When the reaction [C4H7O2]* + Ru(tmm)(CO)3 → [C4H7O2]Ru(tmm)(CO)2* + CO (Ru(tmm)(CO)3 = tricarbonyl(trimethylenemethane)ruthenium) at a full inhibitor layer of butanoic acid (bound by nPrCOOH + OH* → C4H7O2* + H2O; 0.7 per nm²) on methylated amorphous SiO2 (a model of SiOCH), with 2.8 Si-CH3 and 1.4 OH per nm² (1.45 nm² cell, gas at 10 Pa) is calculated with transition-state theory on HSE06-D3(BJ)//r²SCAN+rVV10 (remark: not checked against measurements; an unconfirmed saddle; one patch of a glass that a learned potential made; the slab may have a lower form; with estimated vibrations), the log10 of the rate constant of the reaction from the adsorbed state in s⁻¹ (250 °C) is -6.0.

We ran transition-state theory on rev-vdW-DF2//r²SCAN+rVV10 on the reaction O-[C3H9Si]* + WCl5 → O-WCl4* + [C3H9Si]Cl at a full inhibitor layer of (dimethylamino)trimethylsilane (bound by SiMe3(NMe2) + H* → SiC3H9* + C2H7N; 2.7 per nm²) on amorphous Al<sub>2</sub>O<sub>3</sub> surface bearing 7.2 OH groups per nm² (supercell area 1.11 nm², p<sub>gas</sub> = 10 Pa) (remark: not checked against measurements; one patch of a glass that a learned potential made; the slab has a lower form; with estimated vibrations) and found that its log10 of the rate constant of the reaction from the adsorbed state in s⁻¹ (400 °C) is 1.6.

When the reaction O-H* + PCl3 → O-PCl2* + HCl on NH<sub>2</sub>/OH/NH-terminated amorphous Si<sub>2</sub>N<sub>2</sub>O (1.7, 3.4 and 3.4 groups/nm², respectively) (supercell area 1.18 nm², p<sub>gas</sub> = 10 Pa) is calculated with transition-state theory on HSE06-D3(BJ)//r²SCAN+rVV10 (remark: r2SCAN+rVV10 missed its lab check on sticking probabilities; its edge-sharing tetrahedra may be unusually reactive; one patch of a glass that a learned potential made; the slab has a lower form; with estimated vibrations), the log10 of the rate constant of the reaction from the adsorbed state in s⁻¹ (250 °C) is 0.6.

We ran transition-state theory on ωB97M-V//r²SCAN+rVV10 on the reaction Ru(tmm)(CO)3 → Ru(tmm)(CO)2* + CO (Ru(tmm)(CO)3 = tricarbonyl(trimethylenemethane)ruthenium) at a full inhibitor layer of butylphosphonic acid (bound by BuPO3H2 + OH* → PC4H10O3* + H2O; 4.5 per nm²), less one molecule per cell, on hydroxylated m-ZrO<sub>2</sub>(-111) surface (4.5 bridging OH/nm²) (supercell area 1.33 nm², p<sub>gas</sub> = 10 Pa) (remark: not checked against measurements; a surface atom is drawn up, over an unknown barrier; from a constrained structure, not a true saddle; the reference layer relaxed to a lower form; with estimated vibrations) and found that its log10 of the rate constant of the reaction from the adsorbed state in s⁻¹ (250 °C) is -46.6.

When the reaction [C4H9S]* + HfCl4 → Cl* + [C4H9S]HfCl3 at a full inhibitor layer of butanethiol (bound by BuSH + OH* → C4H9S* + H2O; 3.3 per nm²), less one molecule per cell, on amorphous HfO<sub>2</sub> surface bearing 6.7 OH groups per nm² (supercell area 1.19 nm², p<sub>gas</sub> = 10 Pa) is calculated with transition-state theory on rev-vdW-DF2//r²SCAN+rVV10 (remark: not checked against measurements; from a constrained structure, not a true saddle; one patch of a glass that a learned potential made; the constraint may raise the top; with estimated vibrations), the log10 of the rate constant of the reaction from the adsorbed state in s⁻¹ (250 °C) is 5.4.

We ran transition-state theory on optB88-vdW//r²SCAN+rVV10 on the reaction [C2H2N3]* + HfCl4 → Cl* + [C2H2N3]HfCl3* at a full inhibitor layer of 1,2,4-triazole (bound by triazole → C2H2N3* + ½ H2; 5.4 per nm²) on bare copper(111) (supercell area 1.48 nm², p<sub>gas</sub> = 10 Pa) (remark: not checked against measurements; from a constrained structure, not a true saddle; the top may be a constrained point on the way into the layer; with estimated vibrations) and found that its log10 of the rate constant of the reaction from the adsorbed state in s⁻¹ (250 °C) is 1.2.

We ran transition-state theory on optB88-vdW//r²SCAN+rVV10 on the reaction Hf(NMe2)4 → Hf(NMe2)3* + NMe2* (Hf(NMe2)4 = tetrakis(dimethylamido)hafnium) at a full inhibitor layer of benzaldehyde (bound by benzaldehyde → C7H5O* + ½ H2; 2.5 per nm²), less one molecule per cell, on bare ruthenium(0001) (supercell area 1.57 nm², p<sub>gas</sub> = 10 Pa) (remark: not checked against measurements; the inhibitors move aside, over an unknown barrier; with estimated vibrations) and found that its log10 of the rate constant of the reaction from the adsorbed state in s⁻¹ (250 °C) is -0.6.

When the reaction O-H* + Ru(tmm)(CO)3 → O-Ru(CO)3(tmm·H)* (Ru(tmm)(CO)3 = tricarbonyl(trimethylenemethane)ruthenium) at a full inhibitor layer of aniline (bound by aniline + OH* → C6H6N* + H2O; 4.2 per nm²), less one molecule per cell, on Cu<sub>2</sub>O(100) with 5.6 bridging OH per 100 Å² (model for the native oxide on copper) (supercell area 1.43 nm², p<sub>gas</sub> = 10 Pa) is calculated with transition-state theory on optB88-vdW//r²SCAN+rVV10 (remark: not checked against measurements; from a constrained structure, not a true saddle; with estimated vibrations), the log10 of the rate constant of the reaction from the adsorbed state in s⁻¹ (250 °C) is -5.4.

When the reaction Mo(NtBu)2(NMe2)2 → Mo(NtBu)(NMe2)2* + NtBu* (Mo(NtBu)2(NMe2)2 = bis(tert-butylimido)bis(dimethylamido)molybdenum) at a full inhibitor layer of acetic acid (bound by AcOH → C2H3O2* + ½ H2; 7.4 per nm²) on bare tungsten(110) (supercell area 1.48 nm², p<sub>gas</sub> = 10 Pa) is calculated with transition-state theory on optB88-vdW//r²SCAN+rVV10 (remark: not checked against measurements; a surface atom is drawn up, over an unknown barrier; from a constrained structure, not a true saddle; with estimated vibrations), the log10 of the rate constant of the reaction from the adsorbed state in s⁻¹ (250 °C) is -67.2.

When the reaction Hf(MeCp)2Me2 → Hf(MeCp)2Me* + Me* (Hf(MeCp)2Me2 = dimethylbis(methylcyclopentadienyl)hafnium) on amorphous WO3 with 4.1 OH per nm² (a model of tungsten's native oxide) (1.46 nm² cell, gas at 10 Pa) is calculated with transition-state theory on HSE06-D3(BJ)//r²SCAN+rVV10 (remark: r2SCAN+rVV10 missed its lab check on sticking probabilities; one patch of a glass that a learned potential made; with estimated vibrations), the log10 of the rate constant of the reaction from the adsorbed state in s⁻¹ (250 °C) is 4.5.

We ran transition-state theory on rev-vdW-DF2//r²SCAN+rVV10 on the reaction Ru(chd)(CO)3 → C9H7O3Ru* + H* (by C-H scission, on the surface's metal atoms; Ru(chd)(CO)3 = tricarbonyl(1,3-cyclohexadiene)ruthenium) at a full inhibitor layer of pyridine (bound by pyridine → C5H4N* + ½ H2; 4.5 per nm²) on bare TiN(100) surface (supercell area 1.78 nm², p<sub>gas</sub> = 10 Pa) (remark: not checked against measurements; from a constrained structure, not a true saddle; its electronic state is in doubt; with estimated vibrations) and found that its log10 of the rate constant of the reaction from the adsorbed state in s⁻¹ (250 °C) is -21.3.

When the reaction N-H* + RuCpEt(CO)2 → N-RuEt(CO)2* + CpH (RuCpEt(CO)2 = dicarbonyl(cyclopentadienyl)(ethyl)ruthenium) at a full inhibitor layer of acetic acid (bound by AcOH + NH2* → C2H3O2* + NH3; 4.3 per nm²) on amorphous Si<sub>3</sub>N<sub>4</sub> with surface densities of 4.3 NH<sub>2</sub> and 4.3 NH per nm² (supercell area 1.16 nm², p<sub>gas</sub> = 10 Pa) is calculated with transition-state theory on HSE06-D3(BJ)//r²SCAN+rVV10 (remark: not checked against measurements; its edge-sharing tetrahedra may be unusually reactive; one patch of a glass that a learned potential made; the slab has a lower form; with estimated vibrations), the log10 of the rate constant of the reaction from the adsorbed state in s⁻¹ (250 °C) is -15.1.